single Mo adatom on the Co_0.75Au_0.25 top layer of Co(0001) | RPBE (remark: the same calculation in r2SCAN+rVV10 missed its lab check on metal adatoms; functionals disagree on its spin; the added element's arrangement is assumed) | adsorption energy from the free atom (negative if bound): -3.625 eV
reaction MoCl* → Mo* + Cl* on Si-terminated tetragonal MoSi2(112) precovered with 7.3 Si per nm², surface cell area 1.24 nm² | harmonic transition-state theory on optB88-vdW//rev-vdW-DF2 (remark: the same calculation in rev-vdW-DF2 missed its lab check on clean surfaces' barriers; the surface itself rearranges; the layer rearranges into a lower form than its reference; the saddle has no imaginary mode on a rigid slab; the layer rearranges into a higher form than its reference, and a lower one may exist; the search may have missed a lower arrangement of the layer; the products may have a lower form, or attract) | log10 of the backward rate constant in s⁻¹ (300 °C, per site at unit coverages): 11.8
polar Pca2₁ phase of HfO$_2$ with 18.8 cat.% Nd and compensating vacancies on 4.69% of O sites, cell and ions relaxed to zero stress, single Hf$_{26}$Nd$_6$O$_{61}$ SQS cell, single-domain state, 1 along the long axis, 3 along P measured from the fluorite phase | r²SCAN (remark: not checked against measurements; the polar phase is strongly distorted) | piezoelectric constant d33: -1.1 pm/V | piezoelectric constant d31: -2.5 pm/V | piezoelectric constant d32: -0.6 pm/V | piezoelectric constant d15: 1.4 pm/V | piezoelectric constant d24: 5.1 pm/V | piezoelectric constant d33,f of a clamped film (along c): -2.10 pm/V
sinoite (disilicon dinitride oxide), (O$_\text{N}$–H$_\text{i}$) defect complex, charge state 0, C1 symmetry | PBEsol at r²SCAN's lattice | bond length H-Si (at the defect): 1.478 Å | mean distance from O to 2 Si neighbours (for the defect's O): 1.643 Å
α-cristobalite SiO2(101) with 4.9 single silanols per nm², reaction O-ZrCl3* + H2O → O-ZrCl2(OH)* + HCl (co-reactant's ligand exchange; following O-H* + ZrCl4 → O-ZrCl3* + HCl; the grafted Zr is bonded to one O and one OH of the surface), 1.63 nm² cell | r²SCAN+rVV10 | length of the new Zr-O bond in the product: 1.92 Å
gas-phase negative ion formation via e⁻ + SnHBr$_3$ → SnHBr$_2$ + Br⁻ | B2GP-PLYP-D3(BJ)//ωB97X-D3(BJ) (remark: not checked against measurements) | thermochemical threshold energy at 0 K: -0.09 eV
surface obtained by adding 5.1 HF units per nm² to clean Si(100) with p(2×2) dimer buckling, recoil ejection of F from the surface, outermost F coordinated to 1 Si of the surface, one run after a 7.753 eV kick straight out along the normal, lateral cell area 1.18 nm², 0 K | r²SCAN molecular dynamics | gain in potential energy (at 6.31 fs): 1.58 eV | gain in potential energy (at 13.71 fs): 3.29 eV | gain in potential energy (at 22.51 fs): 4.50 eV | gain in potential energy (at 33.01 fs): 5.41 eV | gain in potential energy (at 46.51 fs): 6.13 eV | gain in potential energy (at 61.51 fs): 6.36 eV
2-atom Ni cluster on Ru(0001), with a full layer of H in fcc hollows, putative ground state, reactive adsorption included | r²SCAN+rVV10 (remark: it reacts with the surface, and a lower structure may well be missing) | shortest Ni-Ni distance within the cluster: 2.38 Å | shortest distance to a surface H atom: 1.60 Å | net Bader charge on the cluster: 0.63 e | net Hirshfeld spin moment on the cluster: 0.8 μB | adhesion energy against the free cluster frozen in this shape (positive if bound): 5.97 eV
amorphous In-Ga-Zn oxide (In:Ga:Zn = 4:2:3), Zn atom (neighbours O at 1.87, 1.97, 2.03 and 2.05 Å; nearest metal Zn at 2.76 Å), defect-free, quenched sample 2 | HSE06 ΔSCF on r²SCAN geometries (remark: not checked against measurements; a learned potential made the glass) | core-level Zn 2p binding-energy shift (relative to its element's mean in the defect-free film): 0.08 eV
N-incorporated SiO$_2$ on Si(110), O atom (bonded to 2 Si at 1.64 to 1.65 Å with an angle of 127°; 6.1 Å into the amorphous SiO2 from the interface) in a stack | HSE06 ΔSCF (remark: atoms' shifts narrowly missed their lab check; one small model of the interface) | core-level O 1s binding-energy shift (relative to the mean line inside the amorphous SiO2): 0.04 eV
gaseous Ir(CO)2⁺, singlet, cation of: dicarbonyliridium | B2GP-PLYP-D3(BJ)//ωB97X-D3(BJ) (remark: a ground state's spin is unsure; the ion may have a lower form) | electronic energy of the triplet relative to the singlet: 0.38 eV
amorphous InGaZnO$_4$ cooled from the melt at 3 K/ps, Zn atom (bonded to 4 O at 1.89 to 2.04 Å), defect-free, melt-quenched sample 5 | r²SCAN with semicore states (remark: such values missed their lab check; a learned potential made the glass) | quadrupole coupling C_Q of ⁶⁷Zn: 18.6 MHz
a-InGaZnO (In:Ga:Zn = 3:1:1), O atom (bonded to 3 In and 1 Zn; 2.79 Å from the defect) at an O vacancy (charge 0; the missing O was bonded to 3 In and 1 Ga; nearest metals Ga at 1.6 Å, In at 1.8 Å, In at 2.4 Å, In at 2.7 Å and In at 3.4 Å) | HSE06 on r²SCAN geometries (remark: such values missed their lab check; a learned potential made the glass) | quadrupole coupling C_Q of ¹⁷O: -3.94 MHz
quartz-type germanium(IV) oxide, point defect Ti$_\text{Ge}$, using elemental reference phases for the atomic chemical potentials | r²SCAN with HSE06 band edges (remark: not checked against measurements) | formation energy with Fermi level in mid gap: -4.27 eV | most stable charge with Fermi level in mid gap: 0.00 e
the gas-phase dissociation SiI(OMe) → SiI + OCH3 | B2GP-PLYP-D3(BJ)//ωB97X-D3(BJ) (remark: not checked against measurements) | bond dissociation energy at 0 K: 4.66 eV
aqueous acidic Si–N hydrolysis in a silicon nitride cluster model (ring Si(OH)$_2$NH(SiH$_2$NH)$_2$, site Si(OH)$_2$-NH, acid H$_3$O⁺), plus 3 explicit H2O, etchant conc. 1 M, proceeding associatively on a path other than the lowest found | PBE0-D3(BJ)/SMD//B3LYP-D4 (remark: this method missed its lab check; ωB97M-V's Si-N barriers are far below those from measured etch rates) | Gibbs energy barrier at 25 °C (largest rise from the reactants or any minimum reached first): 40.0 kJ/mol